Calculated properties

We ran r2SCAN meta-GGA on alpha-V2Zn2O7 and found that its energy separation between the two highest valence bands is 0.22 eV. We ran r2SCAN meta-GGA on LaPtSnSi [P21/m] and found that its electron occupation of the 5d subshell per lanthanum atom is 2.2, its DOS-weighted average of E − E_F over occupied La 5d states is -2.64 eV, its electron occupation of the 4f subshell per lanthanum atom is 0.2, its DOS-weighted average of E − E_F over occupied La 4f states is -1.82 eV, its electron occupation of the 5d subshell per platinum atom is 8.9 and its DOS-weighted average of E − E_F over occupied Pt 5d states is -4.35 eV. We ran r2SCAN meta-GGA on RhNiZrSi2 [No. 119] and found that its volume per atom is 14.4 Å³ per atom. When CaMgPtGa [Amm2] is calculated with r2SCAN meta-GGA, the average partial charge on calcium by Bader partitioning is 1.36 e, the average partial charge on magnesium by Bader partitioning is 1.39 e, the average partial charge on platinum by Bader partitioning is -2.39 e and the average partial charge on gallium by Bader partitioning is -0.36 e. We ran r2SCAN meta-GGA on Zn2CuHf [No. 63] and found that its ρ × λ (worst axis) is 22.5 ×10⁻¹⁶ Ω m². We ran r2SCAN meta-GGA on Ga3IrBa [No. 74] and found that its absorptive part of the interband relative permittivity at 0.5 eV is 19, its absorptive part of the interband relative permittivity at 0.75 eV is 18, its absorptive part of the interband relative permittivity at 1 eV is 22, its absorptive part of the interband relative permittivity at 1.25 eV is 20, its absorptive part of the interband relative permittivity at 1.5 eV is 23 and its absorptive part of the interband relative permittivity at 2 eV is 21. We ran r2SCAN meta-GGA on Pd4Mg8La [No. 139] and found that its density of states at the Fermi level is 0.49 per eV per atom. We ran r2SCAN+U on VC2O6 [No. 14] and found that its d_NN(C–O) is 1.26 Å and its d_NN(V–O) is 1.86 Å. We ran r2SCAN+U on Ti2LaCaO6 [No. 7] and found that its C11 is 292 GPa, its C12 is 141 GPa, its C13 is 134 GPa, its C22 is 278 GPa, its C23 is 110 GPa and its C33 is 283 GPa. When MoCsH2Cl8 [No. 2] is calculated with r2SCAN+U+rVV10, the magnitude of e²qQ/h at the Mo site is 6.55 MHz, the max. NQR freq. (Mo) is 1.85 MHz, the V_zz(H) is 2.13 ×10²¹ V/m², the hydrogen electric field gradient (EFG) asymmetry parameter is 0.01, the magnitude of e²qQ/h at the H site is 0.148 MHz and the max. NQR freq. (H) is 0.111 MHz. We ran r2SCAN meta-GGA on Cu3Li5O6 [No. 1] and found that its ΔH_f is -1.46 eV/atom. When SnInScF6 [No. 156] is calculated with r2SCAN+rVV10, the average partial charge on scandium by Bader partitioning is 2.23 e, the average partial charge on indium by Bader partitioning is 0.95 e, the average partial charge on tin by Bader partitioning is 1.60 e and the average partial charge on fluorine by Bader partitioning is -0.80 e.